First-principles data

near-interface N-Si2 dangling bond in the Si3N4/Si(001) system, 0.0 Å into the Si from interface 2, total charge +1, reaction: among the atoms of N-H + H in a bond of the channel, a step that breaks Si-H and Si-H and forms Si-Si and N-H
functional: HSE
remark: one path at one site in one model; a more direct path may be much lower; this method missed its lab check
ETS − [E(DB⁰) + E(H2, gas) + E(h⁺ at Si VBM)]: -1.59 eV

a Si dangling bond (backed by two O and one Si) near the interface of SiO2 on Si(001) (model 2), 0.9 Å into the amorphous SiO2 from interface 1, total charge +1, reaction: Si-H + H on an anion → bare Si + H2
functional: HISS
remark: one path at one site in one model; the bonds that change differ from those named; the same calculation in HSE06 missed its lab check
ETS − [E(DB⁰) + E(H2, gas) + E(h⁺ at Si VBM)]: -0.34 eV

a Si dangling bond (backed by two Si and one O) near the interface of HfO2/SiO2 on Si(001), 0.6 Å into the Si from interface 1, the upper (001) face of Si against SiO2, total charge +1, reaction: Si-H + H in a bond of the channel → bare Si + H2
functional: HSE
remark: one path at one site in one model; this method missed its lab check
ETS − [E(DB⁰) + E(H2, gas) + E(h⁺ at Si VBM)]: 0.40 eV
E_final − [E(isolated DB⁰) + E(H2, gas) + E(h⁺ at Si VBM)]: -0.32 eV

Si(001)/Si4O5N2 interface, Si dangling bond (backed by three Si, a centre of the Pb family) near the interface, 0.9 Å into the Si from interface 1, total charge +1, reaction: among the atoms of Si-H + H in a bond of the channel, a step that breaks Si-H and Si-H and forms Si-Si and H-H
functional: r²SCAN
remark: one path at one site in one model; a more direct path may be much lower; a lower spin state wasn't relaxed; the same calculation in HSE06 missed its lab check
ETS − [E(DB⁰) + E(H2, gas) + E(h⁺ at Si VBM)]: 0.85 eV

silicon dangling bond with two Si neighbors and one O neighbor, near the interface between Si(001) and Al2O3, 0.6 Å into the Si from interface 2, the lower (001) face of Si against Al2O3, total charge +1, reaction: Si-H + H on an anion → bare Si + H2
functional: r²SCAN
remark: one path at one site in one model; the same calculation in HSE06 missed its lab check
ETS − [E(DB⁰) + E(H2, gas) + E(h⁺ at Si VBM)]: 0.33 eV
E_final − [E(isolated DB⁰) + E(H2, gas) + E(h⁺ at Si VBM)]: -0.04 eV